monoclinic In2Ga3As5 (Cm)
functional: r2SCAN meta-GGA
volume per atom: 24.9 Å³/atom